Calculated properties

| Compound | Space group | Functional | Remark | Calculated fundamental gap from G0W0 without electron–hole interaction [eV] |
|---|---|---|---|---|
| trigonal GaLaN2 | P3_121 | G0W0 from r2SCAN, before the exciton | - | 3.86 |
| MgHgS2 | R-3m | G0W0 from r2SCAN, before the exciton | - | 3.11 |
| Ga2MoN4 | R-3 | G0W0 from r2SCAN, before the exciton | - | 3.11 |
| ZnAlAsTe | Pmn21 | G0W0 from r2SCAN, before the exciton | - | 2.59 |
| triclinic GeNbCl5F3 | P-1 | G0W0 from r2SCAN, before the exciton | - | 4.34 |
| triclinic Na2B14P2O5N14H2 | P-1 | G0W0 from r2SCAN, before the exciton | - | 6.72 |
| Si3O6I | C2/m | G0W0 from r2SCAN, before the exciton | - | 4.51 |
| CdTiO3 | Pnma | G0W0 from r2SCAN, before the exciton | - | 3.96 |
| monoclinic Se4S2O6F2 | C2/m | G0W0 from r2SCAN, before the exciton | - | 2.59 |
| trigonal Cd2PrKS4 | P-3m1 | G0W0 from r2SCAN, before the exciton | 4f levels left out | 3.18 |
| m-hafnium oxide | - | G0W0 from r2SCAN, before the exciton | - | 6.20 |
| rhombohedral Al3CoO6 | R3 | G0W0 from r2SCAN, before the exciton | - | 4.08 |